First-principles data

Ni3In2Se2 shandite, S replacing Se, 1 of 8 replaced
functional: DFT (PBEsol)
ΔE_sub: -0.44 eV

Sc2AlN3 [Pmmn], In replacing Sc (site 2 of 2), 1 of 16 replaced
functional: r2SCAN+rVV10+SOC
ΔE_sub: 4.86 eV

A15 Nb3Ge, Li replacing Nb, 1 of 24 replaced
functional: SOGGA
ΔE_sub: 0.79 eV

ilmenite NiTiO3 [R-3], Si substituting for Ti, 1 in 8
functional: r2SCAN meta-GGA
remark: not the ground state
ΔE_sub: 2.05 eV

TaCoNiSi3 [R3m], Au substituting for Co, 1 in 4
functional: r2SCAN meta-GGA
ΔE_sub: 2.62 eV

Ti2In [I4/mmm], Zr replacing Ti, 1 of 18 replaced
functional: HSE06 hybrid DFT
remark: doubtful: it relaxed to a cell whose proportions differ from the given one's by over 8%
ΔE_sub: -0.08 eV

Mg3CdO4 [Pmn21], Hg replacing Cd, 1 of 4 replaced
functional: DFT (PBEsol)
ΔE_sub: 1.56 eV

Cu2HgSnTe4 [I-42m], Ca substituting for Cu, 1 in 8
functional: PET-OMat-S (machine-learned potential)
ΔE_sub: -1.85 eV

Hf3Ti2N5 [I4/mmm], Sn substituting for Hf (site 2 of 2), 1 in 15
functional: r2SCAN meta-GGA
remark: doubtful
ΔE_sub: 6.66 eV

Hf3TiO8 [P-43m], F replacing O (3-fold site), 1 of 16 replaced
functional: r2SCAN meta-GGA
ΔE_sub: 0.91 eV

TaNbRu4Rh2 [P4/mmm], Ti replacing Nb, 1 of 4 replaced
functional: HSE06 hybrid DFT
ΔE_sub: -0.05 eV

BaLa2Te4 [Cmcm], Bi substituting for Te (next to 2 Ba and 2 La), 1 in 16
functional: DFT (PBEsol)
ΔE_sub: 2.41 eV

fergusonite YNbO4, Co replacing Nb, 1 of 4 replaced
functional: r2SCAN+rVV10
ΔE_sub: 9.12 eV

wolframite-type MgWO4 [P2/c], In substituting for Mg, 1 in 4
functional: r2SCAN+D3(BJ)-ATM
ΔE_sub: 4.15 eV

TaNiAgAl [F-43m], Au replacing Ni, 1 of 8 replaced
functional: MACE-MPA-0 (machine-learned potential)
ΔE_sub: 0.40 eV

AgCd2AlO4 [I-42m], Bi substituting for Cd, 1 in 8
functional: DFT (PBEsol)
ΔE_sub: 0.34 eV